With HSE06 (partly with r2SCAN force constants) + T-matrix and Boltzmann transport, we obtain for Cd on Si's site in 3C-SiC in F-43m (charge +1, 3 unpaired electrons, no free-carrier scattering, 1e20 defects/cm³) (remark: the same calculation in r2SCAN missed its lab check on dopants that give free carriers; the defect's scattering is probably a little low; leaves out scattering by the defect's spin or reorientation; from a small supercell, whose images affect the defect strongly) a mean phonon-defect scattering rate at 2 THz (force-constant perturbation only) of 0.27 ns⁻¹, a mean phonon-defect scattering rate at 3 THz (force-constant perturbation only) of 1.5 ns⁻¹, a mean phonon-defect scattering rate at 4 THz (force-constant perturbation only) of 5.7 ns⁻¹, a mean phonon-defect scattering rate at 6 THz (force-constant perturbation only) of 85 ns⁻¹, a mean phonon-defect scattering rate at 8 THz (force-constant perturbation only) of 140 ns⁻¹ and a mean phonon-defect scattering rate at 12 THz (force-constant perturbation only) of 80 ns⁻¹.